Calculated properties

SiTe (Cmc21) was studied in hybrid DFT (HSE06), where its clamped-ion dielectric permittivity ε(∞) equals 9.71, its refr. index equals 3.12, its optical anisotropy Δn equals 0.466, its sub-bandgap reflectance equals 0.264 and its α_el equals 10.2 Å³ per formula unit.
Within r2SCAN and r2SCAN+rVV10, K4(CO3)2·3H2O (No. 15) is found to have a clamped-ion dielectric permittivity ε(∞) of 2.29, a lattice contribution to the permittivity ε_latt of 4.09, a refr. index of 1.51, an optical anisotropy Δn of 0.036, a sub-bandgap reflectance of 0.042 and an α_el of 17.3 Å³ per formula unit. In the lab, K4(CO3)2·3H2O (C2/c) shows a refractive index of 1.482 (monoclinic, at 589 nm, middle principal value).
Within hybrid DFT (HSE06), V(BF4)F (No. 15) is found to have a clamped-ion dielectric permittivity ε(∞) of 1.91, a refr. index of 1.38, an optical anisotropy Δn of 0.043, a sub-bandgap reflectance of 0.026 and an α_el of 5.12 Å³ per formula unit.
CaPd(BO3)2 (No. 148) was studied in hybrid DFT (HSE06), where its clamped-ion dielectric permittivity ε(∞) equals 4.45, its refr. index equals 2.11, its optical anisotropy Δn equals 0.421, its sub-bandgap reflectance equals 0.127 and its α_el equals 13.5 Å³ per formula unit.
Within hybrid DFT (HSE06), Nd3MnGaS7 (No. 173) is found to have a clamped-ion dielectric permittivity ε(∞) of 6.46, a refr. index of 2.54, an optical anisotropy Δn of 0.032, a sub-bandgap reflectance of 0.190 and an α_el of 41.2 Å³ per formula unit.
Within hybrid DFT (HSE06), KFeSe2 (No. 15) is found to have a clamped-ion dielectric permittivity ε(∞) of 5.46, a refr. index of 2.34, an optical anisotropy Δn of 0.487, a sub-bandgap reflectance of 0.160 and an α_el of 15.4 Å³ per formula unit.
HgGa2Se2 (No. 166) was studied in hybrid DFT (HSE06), where its clamped-ion dielectric permittivity ε(∞) equals 7.35, its refr. index equals 2.71, its optical anisotropy Δn equals 0.151, its sub-bandgap reflectance equals 0.213 and its α_el equals 21.4 Å³ per formula unit.
BaBiAlO4 (P21/m) was studied in DFT (r2SCAN), where its clamped-ion dielectric permittivity ε(∞) equals 3.55, its lattice contribution to the permittivity ε_latt equals 8.89, its refr. index equals 1.88, its optical anisotropy Δn equals 0.026, its sub-bandgap reflectance equals 0.094 and its α_el equals 13.5 Å³ per formula unit.
Within r2SCAN and HSE06, LaPdIrO6 (No. 163) is found to have a clamped-ion dielectric permittivity ε(∞) of 6.45, a lattice contribution to the permittivity ε_latt of 11.2, a refr. index of 2.54, an optical anisotropy Δn of 0.573, a sub-bandgap reflectance of 0.189 and an α_el of 18.8 Å³ per formula unit.
Within DFT (r2SCAN), cubic Ba2BiTaO6 (Fm-3m) (remark: has imaginary modes) is found to have a clamped-ion dielectric permittivity ε(∞) of 5.05, a refr. index of 2.25, an optical anisotropy Δn of 0.000, a sub-bandgap reflectance of 0.148, an α_el of 21.9 Å³ per formula unit and a max. polar LO freq. of 665 1/cm.
Within PBEsol+U, MgVO2 (R-3m) is found to have a clamped-ion dielectric permittivity ε(∞) of 4.67, a lattice contribution to the permittivity ε_latt of 5.32, a refr. index of 2.16, an optical anisotropy Δn of 0.183, a sub-bandgap reflectance of 0.135 and an α_el of 5.05 Å³ per formula unit.
Within hybrid DFT (HSE06), brannerite-type CuV2O6 (C2/m) is found to have a clamped-ion dielectric permittivity ε(∞) of 5.13, a refr. index of 2.26, an optical anisotropy Δn of 0.190, a sub-bandgap reflectance of 0.150 and an α_el of 13.7 Å³ per formula unit.